amorphous InGaZnO4 (cooled at 270 K/ps), Ga atom (neighbours O at 1.83, 1.86, 1.88 and 1.95 Å; nearest metal Ga at 2.96 Å; 2.15 Å from the defect) at an O vacancy (charge +2; the missing O was bonded to 1 In, 2 Ga and 1 Zn; nearest metals Ga at 2.1 Å, In at 2.2 Å, Ga at 2.3 Å, Zn at 2.4 Å and Ga at 3.6 Å)
functional: LAK on r2SCAN geometries
remark: such values missed their lab check; a learned potential made the glass
C_Q (e²qQ/h) of ⁷¹Ga: 47.6 MHz
electric field gradient asymmetry parameter: 0.30